Computed values

Calculations on Ge substituting for Sn in Tl2Sn2S3 (C2/c) (1 in 8) with r²SCAN yield a cell parameter a of 14.46 Å, a lattice constant b of 8.105 Å, a unit-cell edge length c of 7.090 Å, an average distance from the dopant site to its 4 nearest neighbors of 2.659 Å and a relative change in mean atomic volume of -0.735 %.

With r²SCAN, we obtain for tetragonal MgHgSe₂ (magnesium mercury selenide) (I-42d) a cell parameter a of 6.042 Å and a unit-cell edge length c of 12.19 Å.